DFT results

Calculations on tetragonal Rh4MnY2P3 (space group No. 115) with r²SCAN yield a modulus of rigidity of 64.5 GPa, an E of 172 GPa, a Poisson's ratio of 0.33, a density of 7.63 g cm⁻³, an incompressibility K of 168 GPa and a universal anisotropy factor AU of 0.24.
With r²SCAN, we obtain for monoclinic Al2Ga2Mn3 (space group No. 12) a modulus of rigidity of 71.1 GPa, an E of 172 GPa, a Poisson's ratio of 0.21, a density of 6.01 g cm⁻³, an incompressibility K of 99.0 GPa and a universal anisotropy factor AU of 0.59.
Calculations on SrLaZn4 (space group Imm2) with r²SCAN yield a modulus of rigidity of 15.2 GPa, an E of 40.6 GPa, a Poisson's ratio of 0.34, a density of 5.89 g cm⁻³, an incompressibility K of 39.5 GPa and a universal anisotropy factor AU of 1.4.
Calculations on cubic TiNa8As4 (space group No. 227) with r²SCAN yield a modulus of rigidity of 15.5 GPa, an E of 39.1 GPa, a Poisson's ratio of 0.26, a density of 2.73 g cm⁻³, an incompressibility K of 27.4 GPa and a universal anisotropy factor AU of 0.29.